{"formula": "Ir3Si2", "sg": "P-3m1", "case": "(11-20) surface, 7.9 Å film", "xc": "PBEsol", "calculated VBM–CBM gap [eV]": 0.0}
{"formula": "(10-10)-oriented trigonal InY3Mg2 surface", "sg": "#164", "case": "9.1 Å film", "xc": "r2SCAN+SOC", "DOS near EF (about ±0.2 eV) [states/eV per atom]": 1.107}
{"formula": "monoclinic Ge3SSeTe", "sg": "#8", "case": "neutral antisite sulfur on the selenium sublattice (SSe), 24-atom cell, from the pure elements", "xc": "MACE-MPA-0 (machine-learned potential)", "energy of formation [eV]": 0.0}
{"formula": "tetragonal In3Pd12Hf", "sg": "#123", "case": "lithium substituting for palladium (LiPd) (site 2 of 5), 1 in 24", "xc": "r2SCAN", "unit-cell parameter a [Å]": 4.000, "c lattice constant [Å]": 15.90, "average distance from the dopant site to its 12 nearest neighbors [Å]": 2.797, "change in average atomic volume [%]": -0.316}
{"formula": "monoclinic V4Li2Na2SeS7", "sg": "#8", "xc": "HSE06", "E_f [eV/atom]": -1.2}
{"formula": "triclinic Ga2In4N5As", "sg": "#1", "case": "neutral nitrogen vacancy (VN) (site 4 of 5), 24-atom cell, from the pure elements", "xc": "rev-vdW-DF2", "remark": "doubtful: it includes the strain energy of another functional's geometry", "energy of formation [eV]": 0.6}
{"formula": "monoclinic IrTaSi", "sg": "#11", "case": "bismuth substituting for silicon (BiSi) (next to 5 Ir and 4 Ta), 1 in 12", "xc": "PBEsol", "ΔE_sub [eV]": 4.6}
{"formula": "(11-20)-oriented hexagonal Mo2CSi surface", "sg": "#187", "case": "5.9 Å film", "xc": "r2SCAN", "DOS near EF (about ±0.2 eV) [states/eV per atom]": 0.471}
{"formula": "Ti2W3N5", "sg": "P-6m2", "case": "neutral W vacancy (site 1 of 2), 40-atom cell, from the pure elements", "xc": "SCAN", "remark": "doubtful: it includes the strain energy of another functional's geometry", "energy of formation [eV]": 2.8}
{"formula": "(101)-oriented tetragonal Ni5Co surface", "sg": "#123", "case": "11.9 Å film", "xc": "r2SCAN", "DOS near EF (about ±0.2 eV) [states/eV per atom]": 1.000, "electron spin polarization in an energy window around EF [%]": -71.64, "largest single-site spin moment (m_max) [μ_B]": 2.061}
{"formula": "tetragonal Ga6CoLa", "sg": "#123", "case": "germanium substituting for gallium (GeGa) (next to 2 Co and 3 Ga), 1 in 24", "xc": "PBEsol", "ΔE_sub [eV]": 0.1}
{"formula": "(11-20)-oriented hexagonal Cu3Co surface", "sg": "#187", "case": "6.2 Å film", "xc": "r2SCAN", "net magnetization [μ_B/atom]": 0.5}
{"formula": "Nb2B", "sg": "Pnnm", "xc": "r2SCAN", "mean atomic volume [Å³ per atom]": 15}
{"formula": "monoclinic rubidium lithium molybdate", "sg": "#9", "case": "palladium substituting for lithium (PdLi), 1 in 4", "xc": "HSE06", "ΔE_sub [eV]": 4.4}
{"formula": "(001)-oriented K2NiF4-type dicalcium silicate surface", "case": "11.6 Å film", "xc": "r2SCAN", "valence band maximum below the vacuum level [eV]": 4.2}
{"formula": "hexagonal TlYSSe", "sg": "#186", "xc": "PBEsol", "mean atomic volume [Å³ per atom]": 26}